{"formula": "H2O + In(OH)2(SbH2)(H2O) reaction yielding In(OH)3(H2O) + SbH3 in water", "case": "1 mol dm⁻³ in pure water, undissociated forms, no explicit solvent", "xc": "r2SCAN-D4/SMD//B3LYP-D4", "remark": "checked against only a few measurements", "ΔG_rxn at 25 °C [kJ/mol]": 56.3}
{"formula": "Mo3P", "sg": "I-42m", "xc": "optB88-vdW//rev-vdW-DF2", "remark": "not checked against measurements", "ΔE_f (from solid Mo and black phosphorus) [eV per atom]": -0.3}
{"formula": "the second intermediate in the aqueous cleavage of the Si-O bond of Si(OH)3-OAs(OH)2 (a cluster model of arsenic-doped oxide) by water", "case": "3 further explicit waters, in pure water, associative path; at this point: adduct", "xc": "B3LYP-D4/C-PCM", "r(Si–O_leaving) [Å]": 1.794}
{"formula": "free-standing TiO2(001) thin film (rutile, P42/mnm, 10 cation layers)", "case": "double-sided adsorption, 8 H2O per side per (2×2) cell of 84 Å²", "xc": "one-shot HSE06 on r2SCAN+rVV10 orbitals and geometries", "remark": "this method missed its lab check; sensitive to the arrangement of H; the k-mesh can miss a band edge", "ionization energy from the bulk VBM averaged over both surfaces [eV]": 6.77}
{"formula": "gas-phase oxidative addition RhCp + NH3 → RhH(NH2)Cp", "xc": "CCSD(T)//ωB97X-D3(BJ)", "remark": "the same calculation in ωB97M-V missed its lab check on activation energies; its basis overbinds saddles with such heavy atoms, so the barrier is probably too low", "activation enthalpy ΔH‡ at 298 K for the triplet pathway from isolated reactants [kJ/mol]": 0.9}
{"formula": "single F-for-O substitution in amorphous-phase InGaZnO4", "case": "at an O position whose bonds measured 1.85 and 1.86 Å to Ga and 2.11 Å to Zn before the defect was introduced", "xc": "HSE06 (relaxed in HSE06)", "remark": "a learned potential made the glass; not checked against measurements; one site in one model", "energy change on filling the oxygen vacancy from ½F2 (charge 0 before and +1 after, Fermi level at the conduction band edge, negative if favourable) [eV]": -4.40, "energy change on filling the oxygen vacancy from ½F2 (charge +2 before and +1 after, Fermi level at the conduction band edge, negative if favourable) [eV]": -4.66}
{"formula": "the reaction Ti(N(CH3)2)2(Cp)* → Ti(N(CH3)2)(Cp)* + N(CH3)2* on Si-terminated C54-TiSi2(111)", "xc": "rev-vdW-DF2", "remark": "this method puts whole depositions too far uphill", "reaction energy E_rxn, non-interacting separate adsorbates [eV]": -0.63}
{"formula": "the reaction BCl3* → BCl2* + Cl* on Cu(111)", "xc": "r2SCAN+rVV10//rev-vdW-DF2", "remark": "not checked against measurements", "reaction energy E_rxn, non-interacting separate adsorbates [eV]": -0.36}
{"formula": "Pca2₁ HfO2 with In on 12.5% and Nb on 12.5% of the cation sites", "case": "zero external stress, single Hf24In4Nb4O64 SQS cell, concerted ferroelectric switching via tetragonal geometry", "xc": "r2SCAN+rVV10", "remark": "not checked against measurements; the tetragonal structure is no minimum here, so the path may pass by others", "transition-state energy for polarization switching, relative to the initial polar state [meV per formula unit]": 66.2, "energy offset of the reversed-polarization state from the starting state, without dopant migration [meV per formula unit]": -0.3, "P_s along c (ΔP/2) [μC cm⁻²]": 53.9}
{"formula": "a Si dangling bond (backed by three C) near the interface of SiO2 on the polar faces of 4H-SiC", "case": "0.8 Å into the 4H-SiC from interface 1, the Si face, (0001), of 4H-SiC against SiO2, total charge 0, reaction: Si• + NH3 → Si-NH2 + H", "xc": "LC-ωPBE", "remark": "one path at one site in one model; an end point may not be fully relaxed; the path dips below its start; not checked against measurements", "energy change of the reaction (products minus reactants) [eV]": 1.78}
{"formula": "gas-phase reaction C6H5NH2 + Si(OH)3(Si(OH)3) → SiH(OH)3 + Si(OH)3(NHC6H5)", "case": "second reactant: a molecular model of an oxygen vacancy, which is an Si-Si bond; surface modeled: silica", "xc": "ωB97M-V//ωB97X-D3(BJ)", "remark": "not checked against measurements", "activation enthalpy at 298 K relative to the separated reactants on the singlet surface [kJ/mol]": 96.2}
{"formula": "VSi2", "sg": "P6222", "case": "point defect Pt_V", "xc": "DFT-PBEsol", "remark": "not checked against measurements", "defect formation energy relative to the lowest-energy Pt site at the V-rich limit where a native defect becomes spontaneous [eV]": 1.32, "defect formation energy relative to the lowest-energy Pt site at the Si-rich limit where a native defect becomes spontaneous [eV]": 0.00, "formation energy relative to the most stable Pt site, at the midpoint of the chemical potential range [eV]": 0.00}
{"formula": "a Si dangling bond (backed by two Si and one O) with added H near the interface of La-doped HfO2/SiO2 on Si(001)", "case": "0.5 Å into the Si from interface 1, the upper (001) face of Si against SiO2", "xc": "HISS", "remark": "one site in one model; a lower structure may be missing; the same calculation in HSE06 missed its lab check", "binding energy E_b referenced to an isolated H atom, positive for a bound state, with the defect charge unchanged at 0 [eV]": 3.71, "E_bind (isolated H atom reference, E_F = E_VBM(Si), > 0 if bound) [eV]": 3.38, "energy required to remove H as a free atom with E_F at the center of the Si bandgap [eV]": 3.71, "binding energy relative to an isolated H atom with the Fermi level at the Si conduction band minimum (positive = bound) [eV]": 3.71}
{"formula": "HI adsorbed on the Mo (321) facet", "xc": "r2SCAN+rVV10//rev-vdW-DF2", "remark": "the same calculation in rev-vdW-DF2 missed its lab check", "adsorption energy E_ads (negative = bound) [eV]": -1.07}
{"formula": "tetragonal (P42/nmc) ZrO2 with Gd on 6.25% of the cation sites and compensating vacancies on 1.56% of the O sites", "case": "clamped to the polar phase's (111) plane at +1% biaxial strain, in its own lowest orientation, one quasi-random Zr30Gd2O63 cell", "xc": "HSE06 on r2SCAN+rVV10 geometries", "remark": "not checked against measurements; 4f levels left out", "highest occupied level relative to that of the polar Pca2_1 film, aligned at the anions [eV]": -0.13, "CBM position referenced to the CBM of the polar Pca21 film, using anion alignment [eV]": 0.46}
{"formula": "Lu adatom on Al/Lu-terminated C15 Al2Lu(110)", "case": "lowest-energy termination, no surface reconstruction", "xc": "DFT-r2SCAN", "remark": "not checked against measurements; its lowest form is Lu on Al's site plus Al adatom; uses lower magnetic states in which it wasn't relaxed; a lower electronic state may exist; this ideal face wouldn't be stable in equilibrium", "E_f,eff (300 °C, stoichiometric bulk reference) [eV]": 0.47}
{"formula": "2H-MoS2", "sg": "P63/mmc", "case": "point defect Br_S", "xc": "r2SCAN+rVV10", "remark": "the spin is unsure", "unpaired-electron count n_unp at a net charge of +1": 0.0, "unpaired-electron count n_unp at a net charge of 0": 1, "unpaired-electron count n_unp at a net charge of -1": 2, "on-site magnetic moment of Br in the 0 charge state, integrated over the PAW sphere [μB]": 0.07, "on-site magnetic moment of Br in the -1 charge state, integrated over the PAW sphere [μB]": 0.10}
{"formula": "3-atom Sn cluster on TiN(111) terminated by a complete NH layer at the positions of the next N layer", "case": "most stable 3D or vertical isomer", "xc": "r2SCAN+rVV10", "remark": "an idealized termination", "smallest Sn-Sn separation within the cluster [Å]": 2.78, "shortest distance to a surface H atom [Å]": 2.78, "Bader charge transfer from the cluster to the support (positive when the cluster loses electrons) [e]": -0.35, "Hirshfeld net spin population N↑ − N↓ of the cluster [μB]": 1.1, "adhesion energy of the cluster to the support, without cluster relaxation energy (positive = attractive) [eV]": 0.96}
{"formula": "the gas-phase dissociative electron attachment e⁻ + PdMe → Pd⁻ + CH3", "xc": "ωB97M-V//ωB97X-D3(BJ)", "remark": "not checked against measurements", "minimum energy thermochemically required for the reaction at 0 K [eV]": 1.46}
{"formula": "adsorbed CH3O layer on Si-terminated h-MoSi2(10-11)", "case": "periodic surface cell of 1.07 square nanometres", "xc": "optB88-vdW//rev-vdW-DF2", "remark": "not checked against measurements; the surface itself rearranges; at best metastable in rev-vdW-DF2", "adsorbate formation energy, averaged over all adsorbates at 9.4/nm², with respect to CH4(g), H2O(g) and H2(g) [eV]": 0.03}
{"formula": "dipolar dissociation (DD) channel e⁻ + SiH3(NiPr2) → H⁻ + [SiH2(NiPr2)]⁺ + e⁻ (gas phase)", "xc": "PBE0-D3(BJ)//ωB97X-D3(BJ)", "remark": "not checked against measurements", "minimum energy thermochemically required for the reaction at 0 K [eV]": 9.05}
{"formula": "AlCl on the Al/Sc-terminated (111) surface of Al3Sc", "xc": "detailed balance with unit sticking on rev-vdW-DF2", "remark": "this method missed its lab check on binding energies", "log10 of the rate constant for desorption in s⁻¹ at 200 °C": -4.9, "log10 of the rate constant for desorption in s⁻¹ at 300 °C": -1.3, "log10 of the rate constant for desorption in s⁻¹ at 400 °C": 1.2}
{"formula": "*CH3CHCH2 → *CH2CHCH2 + *H on the Al/Co-terminated CoAl(110) facet", "xc": "optB88-vdW//rev-vdW-DF2", "remark": "not checked against measurements", "reaction energy E_rxn, non-interacting separate adsorbates [eV]": -0.20}
{"formula": "hydroxylated wurtzite ZnO(0001) surface with 5.6 OH per nm² in bridge sites", "case": "surface O atom (bonded to Zn, and to Si of the adsorbate; 0.1 Å above the adsorbate-free surface's top heavy atom) beside the adsorbed product of the step O-H* + SiH2Cl2 → O-SiH2Cl* + HCl, coverage = 0.92/nm2", "xc": "PBEsol ΔSCF on r2SCAN+rVV10 geometries", "remark": "its lab check passed, but had no case like this; the slab has an unscreened polarization field; the slab's own field lowers the top's lines by roughly 0.2 eV against the substrate's; the product may have lower forms", "O 1s binding energy (referenced to the vacuum level of the adsorbate-free surface, calibrated to one measured line) [eV]": 534.19, "O 1s binding energy shift relative to the substrate peak [eV]": 0.67}
{"formula": "amorphous HfO2 with 6.7 OH/nm²", "case": "reaction O-H* + HfCl4 → O-HfCl3* + HCl, in-plane cell area 1.19 nm², pressure of the gas 10 Pa", "xc": "transition-state theory on r2SCAN+rVV10", "remark": "this method missed its lab check on sticking probabilities; one patch of a glass that a learned potential made", "activation energy for reaction out of the adsorbed state from the Arrhenius equation at 250 °C [eV]": 1.09, "log10 of the prefactor of the reaction from the adsorbed state in s⁻¹ at 250 °C": 12.5, "log10 of the rate constant from the adsorbed state in s⁻¹ at 250 °C": 1.9, "log10 of the rate constant of the reverse reaction in s⁻¹ at 250 °C": 10.5, "log10 γ (γ = reaction probability per collision) at 250 °C": 0.0}
{"formula": "NH2/NH-terminated a-Si3N4 with 0.9 HCl/nm² adsorbed (rearranged structure)", "case": "in-plane supercell area: 1.16 nm2", "xc": "r2SCAN+rVV10", "remark": "a rebuilt layer, which a real surface needn't reach; one patch of a glass that a learned potential made", "average Bader charge, before surface modification, on surface N atoms that receive 1 added H [e]": -1.98, "Q_Bader (mean, after modification) of surface N bonded to 1 added H [e]": -1.54, "mean d(N–Si) of intact back bonds, pre-modification, surface N receiving 1 added H [Å]": 1.741, "avg. N-Si back bond length, modified surface, intact bonds, surface N with 1 added H [Å]": 1.745}
{"formula": "Ir", "sg": "Fm-3m", "case": "under [110] uniaxial tensile stress", "xc": "DFT-r2SCAN", "bond length d of the most stretched Ir–Ir pair at a tensile strain of 0% [Å]": 2.718, "bond length d of the most stretched Ir–Ir pair at a tensile strain of 1% [Å]": 2.745, "bond length d of the most stretched Ir–Ir pair at a tensile strain of 2.5% [Å]": 2.786, "bond length d of the most stretched Ir–Ir pair at a tensile strain of 5% [Å]": 2.854, "bond length d of the most stretched Ir–Ir pair at a tensile strain of 7.5% [Å]": 2.922}
{"formula": "TiSi", "sg": "Pnma", "case": "V_Ti-V_Si divacancy", "xc": "PBEsol + transition-state theory with r2SCAN vibrations", "remark": "the same calculation in r2SCAN missed its lab check on diffusion in compounds", "base-10 logarithm of the a-axis defect diffusivity in cm²/s at 300 °C": -15.8}
{"formula": "a-ZrSiO4", "case": "reaction Zr-O + H2O → Zr-OH + H-O of one molecule with one Zr-O bond, for cleavage of one 2.07 Å bond selected for a low transition-state energy, where the attacked Zr has 5 O neighbors and the departing O has 3 Zr neighbors, with angles of 99° and 155° to the bond at that O", "xc": "r2SCAN on r2SCAN+rVV10 geometries", "remark": "the same calculation in r2SCAN+rVV10 missed its lab check on reaction energies; a learned potential made the glass; other bonds change too; the search is unsure in glasses with a metal; the attacked bond doesn't fully break", "reaction energy relative to the gas-phase molecule and the pristine glass (negative = exothermic) [eV]": -0.99}
{"formula": "amorphous In-Ga mixed oxide with a molar In-to-Ga ratio of 3:1", "case": "In atom (neighbours O at 2.09, 2.15, 2.17, 2.24 and 2.39 Å; H at 1.82 Å; nearest metal In at 3.20 Å; 1.82 Å from the defect) at interstitial H (charge -1; as H on metal; nearest metals In at 1.8 Å, In at 1.9 Å, Ga at 2.8 Å, Ga at 3.0 Å and Ga at 3.7 Å)", "xc": "LAK on r2SCAN geometries", "remark": "such values missed their lab check, which had only other elements; a learned potential made the glass; usually not the lowest form at this charge", "¹¹⁵In nuclear quadrupole coupling constant (C_Q) [MHz]": 87, "quadrupolar asymmetry parameter η_Q": 0.28}
{"formula": "CH3CH2OH* dissociation to CH2CH2OH* and H* on the Ru(0001) surface with 1.9 preadsorbed EtCp ligands per nm²", "case": "periodic surface cell of 1.59 square nanometres", "xc": "harmonic transition-state theory on RPBE//rev-vdW-DF2", "remark": "the reactant is unbound in this method, so this means little", "log10(k_f/s⁻¹) at 200 °C": -1.1, "log10(k_f/s⁻¹) at 300 °C": 1.2, "log10(k_f/s⁻¹) at 400 °C": 2.8}
{"formula": "NiSi", "sg": "Pnma", "case": "hydrogen atoms inserted at random interstitial positions, N_defects/N_sites = 12.0/100, static ions, directional average", "xc": "PBEsol + Kubo-Greenwood", "remark": "not checked against measurements; over 15% unsure, as the sampled cells differ; the extrapolation to zero broadening is over 20% unsure", "ρ_0 [uOhm cm]": 8.9, "ρ_res/c (c = defect concentration) [μΩ cm per % of sites]": 0.74}